Calculated properties

With r2SCAN with spin–orbit coupling, we obtain for NiRh4Ir4 (space group I4/mmm) a magnetic anisotropy energy density of -0.93 MJ/m³ and a MAE of -0.71 meV per magnetic atom. Calculations on Ti5MnFe6 (space group Immm) with r2SCAN with spin–orbit coupling yield a magnetic anisotropy energy density of 0.20 MJ/m³, a MAE of 0.029 meV per magnetic atom, an anisotropy field of 0.85 T, a magnetic hardness parameter κ of 0.84 and a theoretical maximum energy product of 72 kJ/m³. With r2SCAN with spin–orbit coupling, we obtain for Zr2VAg (space group P4/mmm) a magnetic anisotropy energy density of 0.086 MJ/m³ and a MAE of 0.042 meV per magnetic atom. Calculations on Hf2FePd (space group P4/mmm) with r2SCAN with spin–orbit coupling yield a magnetic anisotropy energy density of 0.093 MJ/m³ and a MAE of 0.040 meV per magnetic atom. With r2SCAN with spin–orbit coupling, we obtain for MgCo3Ru3P4 (space group P-6m2) a magnetic anisotropy energy density of -0.10 MJ/m³ and a MAE of -0.030 meV per magnetic atom. Calculations on Nb2Co2Pd (space group P4/mbm) with r2SCAN with spin–orbit coupling yield a magnetic anisotropy energy density of 0.0078 MJ/m³ and a MAE of 0.0017 meV per magnetic atom. With r2SCAN with spin–orbit coupling, we obtain for La4FeRu3As4O4 (space group P-42m) a magnetic anisotropy energy density of -0.32 MJ/m³ and a MAE of -0.57 meV per magnetic atom. With r2SCAN with spin–orbit coupling, we obtain for CoNi2B (space group Cmcm) a magnetic anisotropy energy density of 0.040 MJ/m³ and a MAE of 0.0092 meV per magnetic atom. Calculations on CuVTe2 (space group P2_1/m) with r2SCAN with spin–orbit coupling yield a magnetic anisotropy energy density of 1.02 MJ/m³, a MAE of 0.58 meV per magnetic atom, an anisotropy field of 10 T, a magnetic hardness parameter κ of 4.44 and a theoretical maximum energy product of 13 kJ/m³. With r2SCAN with spin–orbit coupling, we obtain for SrLaFeO4 (space group I4mm) a magnetic anisotropy energy density of 0.14 MJ/m³ and a MAE of 0.080 meV per magnetic atom. Calculations on MoPd5Au2 (space group I4/mmm) with r2SCAN with spin–orbit coupling yield a magnetic anisotropy energy density of 0.18 MJ/m³ and a MAE of 0.14 meV per magnetic atom. Calculations on FeCl2F (space group Pnna) with r2SCAN with spin–orbit coupling yield a magnetic anisotropy energy density of 0.12 MJ/m³ and a MAE of 0.057 meV per magnetic atom. With r2SCAN with spin–orbit coupling, we obtain for NaMgMoF6 (space group P-31c) a magnetic anisotropy energy density of 1.39 MJ/m³, a MAE of 1.0 meV per magnetic atom, an anisotropy field of 12 T, a magnetic hardness parameter κ of 4.47 and a theoretical maximum energy product of 17 kJ/m³. With r2SCAN with spin–orbit coupling, we obtain for CrRh2Ir (space group Ama2) a magnetic anisotropy energy density of 1.88 MJ/m³ and a MAE of 0.64 meV per magnetic atom. Calculations on ZrTiCoPd (space group P4mm) with r2SCAN with spin–orbit coupling yield a magnetic anisotropy energy density of -0.036 MJ/m³ and a MAE of -0.014 meV per magnetic atom. Calculations on Fe3Zn (space group Cmmm) with r2SCAN with spin–orbit coupling yield a magnetic anisotropy energy density of 0.33 MJ/m³ and a MAE of 0.034 meV per magnetic atom. With r2SCAN with spin–orbit coupling, we obtain for CoRuRh4 (space group Pmmm) a magnetic anisotropy energy density of 0.34 MJ/m³ and a MAE of 0.17 meV per magnetic atom. Calculations on Zr4MnRu3 (space group P4/mmm) with r2SCAN with spin–orbit coupling yield a magnetic anisotropy energy density of -0.19 MJ/m³ and a MAE of -0.16 meV per magnetic atom. With r2SCAN with spin–orbit coupling, we obtain for Ti3Cr2Si3 (space group P63/mcm) a magnetic anisotropy energy density of 0.062 MJ/m³ and a MAE of 0.021 meV per magnetic atom. Calculations on CrFeB2 (space group Amm2) with r2SCAN with spin–orbit coupling yield a magnetic anisotropy energy density of 0.095 MJ/m³, a MAE of 0.0097 meV per magnetic atom, an anisotropy field of 0.24 T, a magnetic hardness parameter κ of 0.35 and a theoretical maximum energy product of 144 kJ/m³. With r2SCAN with spin–orbit coupling, we obtain for MnCo3 (space group I4/mmm) a magnetic anisotropy energy density of -1.45 MJ/m³ and a MAE of -0.11 meV per magnetic atom. With r2SCAN with spin–orbit coupling, we obtain for Y3Co2Ag (space group P4/mmm) a magnetic anisotropy energy density of -0.16 MJ/m³ and a MAE of -0.063 meV per magnetic atom. With r2SCAN with spin–orbit coupling, we obtain for La2AlVO6 (space group P2_1/c) a magnetic anisotropy energy density of 0.0001 MJ/m³ and a MAE of 0.00 meV per magnetic atom. With r2SCAN with spin–orbit coupling, we obtain for Y2CoRhAl (space group Imm2) a magnetic anisotropy energy density of 0.023 MJ/m³ and a MAE of 0.014 meV per magnetic atom. Calculations on AgCrTiS4 (space group P2/m) with r2SCAN with spin–orbit coupling yield a magnetic anisotropy energy density of 0.010 MJ/m³ and a MAE of 0.0084 meV per magnetic atom. With r2SCAN with spin–orbit coupling, we obtain for La2CoZnN (space group P4/mmm) a magnetic anisotropy energy density of 0.039 MJ/m³ and a MAE of 0.025 meV per magnetic atom. Calculations on Mo2Fe3Co (space group P63/mmc) with r2SCAN with spin–orbit coupling yield a magnetic anisotropy energy density of -0.72 MJ/m³ and a MAE of -0.086 meV per magnetic atom. Calculations on FeCo2Ge2 (space group Pmma) with r2SCAN with spin–orbit coupling yield a magnetic anisotropy energy density of 0.40 MJ/m³, a MAE of 0.078 meV per magnetic atom, an anisotropy field of 1.5 T, a magnetic hardness parameter κ of 1.04 and a theoretical maximum energy product of 92 kJ/m³. Calculations on CrCo4Ni (space group P4/mmm) with r2SCAN with spin–orbit coupling yield a magnetic anisotropy energy density of 0.15 MJ/m³, a MAE of 0.012 meV per magnetic atom, an anisotropy field of 0.29 T, a magnetic hardness parameter κ of 0.33 and a theoretical maximum energy product of 241 kJ/m³. Calculations on VNi14Cu (space group P4/mmm) with r2SCAN with spin–orbit coupling yield a magnetic anisotropy energy density of -0.11 MJ/m³ and a MAE of -0.0088 meV per magnetic atom. With r2SCAN with spin–orbit coupling, we obtain for YFe2AlC (space group Cmcm) a magnetic anisotropy energy density of 0.40 MJ/m³ and a MAE of 0.090 meV per magnetic atom. Calculations on MnSn3Se4 (space group Cmmm) with r2SCAN with spin–orbit coupling yield a magnetic anisotropy energy density of 0.028 MJ/m³ and a MAE of 0.035 meV per magnetic atom.